With rev-vdW-DF2, we obtain for the O-transfer step from adsorbed MoO2 to the Mo(111) surface, MoO2* → MoO* + O* (remark: this method missed its lab check) an activation energy from the adsorbed reactant of 1.13 eV.
With RPBE//rev-vdW-DF2, we obtain for dissociation of adsorbed cyclo[CCCH2CH2CCHCH2CH] into cyclo[CCCH2CH2CCCH2CH]* and H* on Rh(211) an activation energy from the adsorbed reactant of 0.56 eV.
Calculations on breakdown of SiH2CH3 already adsorbed on nickel (111) into CH3* and SiH2* with rev-vdW-DF2 (remark: this method missed its lab check) yield an activation energy from the adsorbed reactant of 1.00 eV.
Calculations on the H-transfer step from adsorbed CHCCHCHCCH to the Ru(10-11) surface, CHCCHCHCCH* → CHCCHCHCC* + H* with optB88-vdW//rev-vdW-DF2 (remark: the same calculation in rev-vdW-DF2 missed its lab check) yield an activation energy from the adsorbed reactant of 0.57 eV and an E_a,app (from the gas-phase reactant) of -5.79 eV.
Calculations on the surface reaction Ta(CH3)2(NH3)Cl2(a) → Ta(CH3)2(NH2)Cl2(a) + H(a) on the N termination of ε-TaN(10-11) with rev-vdW-DF2 (remark: this method missed its lab check; further bonds break past the saddle) yield an activation energy from the adsorbed reactant of 0.97 eV.
With r2SCAN+rVV10//rev-vdW-DF2, we obtain for the reaction C2H5* → CH3CH* + H* on Si-terminated TiSi(210) (axes b < c < a) (remark: the same calculation in rev-vdW-DF2 missed its lab check; the barrier may be too low, as DFT didn't follow the whole path) an activation energy from the adsorbed reactant of 0.68 eV.
With RPBE//rev-vdW-DF2, we obtain for cleavage of hydrogen from surface-bound CH2NCH, with CHNCH and H both staying adsorbed, on tetragonal MoSi2(112) terminated by silicon (remark: the surface itself rearranges; the barrier may be too low, as DFT didn't follow the whole path) an activation energy from the adsorbed reactant of 1.55 eV.
With r2SCAN+rVV10//rev-vdW-DF2, we obtain for the reaction Ir(EtCp)(chd)* → Ir(cyclo[CH2CHCHCHCHCH])(EtCp)* + H* on Ir(111) (chd: 1,3-cyclohexadiene) (remark: the same calculation in rev-vdW-DF2 missed its lab check) an activation energy from the adsorbed reactant of 0.67 eV and an E_a,app (from the gas-phase reactant) of -1.04 eV.
With optB88-vdW//rev-vdW-DF2, we obtain for the reaction cyclo[CCHCHCHCHCH]* → cyclo[CCCHCHCHCH]* + H* on Mo/N-terminated β-Mo2N(001) (remark: the same calculation in rev-vdW-DF2 missed its lab check) an activation energy from the adsorbed reactant of 0.43 eV.
With optB88-vdW//rev-vdW-DF2, we obtain for the reaction CoI2* → CoI* + I* on Si-terminated CoSi2(111) (remark: the same calculation in rev-vdW-DF2 missed its lab check) an activation energy from the adsorbed reactant of 0.30 eV.
Calculations on the reaction Ta(Cp)* → Ta(cyclo[CCHCHCHCH])* + H* on Al-terminated Al3Ta(110) with RPBE//rev-vdW-DF2 yield an activation energy from the adsorbed reactant of 1.95 eV.
With RPBE//rev-vdW-DF2, we obtain for SiIN(CH3)2* → SiN(CH3)2* + I* on the Si-terminated Mo3Si(110) surface (remark: the top lies below the separated reactants or products) an activation energy from the adsorbed reactant of 0.07 eV.
With optB88-vdW//rev-vdW-DF2, we obtain for CH3Br* → CH3* + Br* on the Al-terminated Al3Ti(110) surface (remark: the same calculation in rev-vdW-DF2 missed its lab check) an activation energy from the adsorbed reactant of 0.57 eV and an E_a,app (from the gas-phase reactant) of 0.17 eV.
Calculations on the reaction Ti(NH3)CpCl3* → Ti(NH3)CpCl2* + Cl* on N/Ti-terminated TiN(100) with rev-vdW-DF2 (remark: this method missed its lab check) yield an activation energy from the adsorbed reactant of 0.56 eV.
With optB88-vdW//rev-vdW-DF2, we obtain for the decomposition of chemisorbed or physisorbed SiClI2 to surface-bound SiClI and I on Co/Si-terminated CoSi(100) (remark: the same calculation in rev-vdW-DF2 missed its lab check) an activation energy from the adsorbed reactant of 0.18 eV.
Calculations on the reaction CH3NCH* → CH3* + HCN* on Si/Ti-terminated Ti5Si3(0001) with RPBE//rev-vdW-DF2 (remark: its magnetic state may differ from rev-vdW-DF2's; the program warned about an electronic state) yield an activation energy from the adsorbed reactant of 1.10 eV.
Calculations on the dissociation of adsorbed C2 into 2 C adatoms on Al/Rh-terminated RhAl(110) with r2SCAN+rVV10//rev-vdW-DF2 (remark: the same calculation in rev-vdW-DF2 missed its lab check; only an estimate, as no saddle converged) yield an activation energy from the adsorbed reactant of 3.04 eV.
Calculations on the reaction H2* → 2 H* on Sc/Si-terminated ScSi(010) (axes c < a < b) with optB88-vdW//rev-vdW-DF2 (remark: the same calculation in rev-vdW-DF2 missed its lab check; the program warned about an electronic state) yield an activation energy from the adsorbed reactant of 0.59 eV and an E_a,app (from the gas-phase reactant) of 0.37 eV.
With optB88-vdW//rev-vdW-DF2, we obtain for the decomposition of chemisorbed or physisorbed Al(CH3)BrCl to surface-bound Al(CH3)Br and Cl on Al/Sc-terminated Al3Sc(111) (remark: the same calculation in rev-vdW-DF2 missed its lab check) an activation energy from the adsorbed reactant of 0.16 eV and an E_a,app (from the gas-phase reactant) of -1.73 eV.
Calculations on Si2H6* → SiH3SiH2* + H* on Si-terminated HfSi(210) (b < c < a) with r2SCAN+rVV10//rev-vdW-DF2 (remark: the same calculation in rev-vdW-DF2 missed its lab check) yield an activation energy from the adsorbed reactant of 0.28 eV and an E_a,app (from the gas-phase reactant) of -1.50 eV.
With rev-vdW-DF2, we obtain for I loss from SiBrI* to give SiBr* and I* on Si-terminated C49-TiSi2(021) (a axis shortest, b axis longest) (remark: this method missed its lab check; the saddle has no imaginary mode on a rigid slab) an activation energy from the adsorbed reactant of 0.00 eV.
With RPBE//rev-vdW-DF2, we obtain for scission of CH2C* into CHC* and H* on γ-TiAl(110) terminated by Al an activation energy from the adsorbed reactant of 0.71 eV.
Calculations on the forward step Al(N(CH3)3)* → Al* + N(CH3)3* on the mixed Al/Co-terminated CoAl(110) surface with optB88-vdW//rev-vdW-DF2 (remark: the same calculation in rev-vdW-DF2 missed its lab check) yield an activation energy from the adsorbed reactant of 0.99 eV.
Calculations on the reaction Al(acac)* → Al* + acac* on Al-terminated θ-CuAl2(001) precovered with 10.9 O per nm² (1.46 nm² cell, acac: acetylacetonate) with optB88-vdW//rev-vdW-DF2 (remark: the same calculation in rev-vdW-DF2 missed its lab check on clean surfaces' barriers; the surface itself rearranges; the layer rearranges into a lower form than its reference; the layer has a lower arrangement that the search missed; the saddle has no imaginary mode on a rigid slab; counts from the reactant's rearranged layer; the top may be too high, as its layer is in a higher form than the reactant's; may include a further rebuilding of the surface; the barrier may be too low, as DFT didn't follow the whole path) yield an activation energy from the adsorbed reactant of 2.13 eV.